- ordered In0.25Ga0.75Se0.75S0.25 (space group P3m1, #156): GW (G₀W₀@PBE) calculated direct gap Eg,dir 1.648 eV
- NbZrHf2O8 (space group Pmm2, #25), ε_biax = +1.5% in the (001) plane: DFT-PBE E(ε) − E(0) 8.258 meV atom⁻¹, average in-plane normal stress (+ tensile, − compressive) 8.033 GPa
- hcp silver (space group P6_3/mmc, #194), +1% [0001] uniaxial strain, lateral dimensions fixed: DFT-PBE (remark: without LO-TO splitting) highest optical phonon frequency at Γ 151 cm-1
- Cu3Au-type Ni3Pt: MACE-MPA-0 (machine-learned potential) Hill-averaged shear modulus GH 92.86 GPa, VRH Young's modulus 243.2 GPa, elastic stiffness c11 292.2 GPa, elastic stiffness c12 172.9 GPa, elastic stiffness c44 124.9 GPa